Calculated properties

Calculations on a Zn atom (bonded to 4 O; 3.64 Å from the defect) at interstitial H (charge -1; as H on metal; nearest metals In at 1.9 Å, In at 2.0 Å, Zn at 2.5 Å, In at 3.0 Å and In at 3.6 Å) in amorphous mixed oxide of indium, gallium and zinc in the atomic proportions 10:1:1 with HSE06 on r2SCAN geometries (remark: such values missed their lab check; a learned potential made the glass; usually not the lowest form at this charge) yield a quadrupole coupling C_Q of ⁶⁷Zn of 22.1 MHz.
Calculations on a Si atom (bonded to 3 N at 1.74 to 1.82 Å and 1 Si at 2.44 Å; 1.8 Å from the defect's centre; 4.6 Å into the amorphous Si3N4 from the interface at the metal face (0001) of Al0.25Ga0.75N) at an N vacancy (charge +1; 5.3 Å into the amorphous Si3N4 from the interface at the N face (000-1) of Al0.25Ga0.75N) in a stack of Si3N4/Al0.25Ga0.75N stack with interfaces on the polar Al0.25Ga0.75N faces with HSE06 (remark: one small model of the interface; includes a wider rearrangement of the stack) yield an intrinsic-atomic-orbital (IAO) charge of Si (ground state) of 1.05 e.
Calculations on subsurface interstitial F under the Ru(10-10) surface (1.4 F atoms/nm², most stable site 2.15 to 4.3 Å deep) with RPBE on rescaled rev-vdW-DF2 geometries (remark: the same calculation in rev-vdW-DF2 missed its lab check on pure metals) yield an absorption energy (F taken from gaseous HF minus ½ H2, negative if exothermic) of 6.19 eV and an energy relative to F on the surface of 6.59 eV.
Calculations on a C atom (bonded to 3 H and Al; C-Al 1.94 Å) of intact adsorbed AlHMe2 on bare Ir(111) surface (coverage 0.98 per nm²) with RPBE ΔSCF on r2SCAN+rVV10 geometries (remark: not checked against measurements; at best metastable, as a reacted form is lower) yield a core-level C 1s binding-energy shift (relative to C bonded to 3 H and Al in gaseous AlHMe2, after adding the adsorbate-free surface's work function) of -0.94 eV.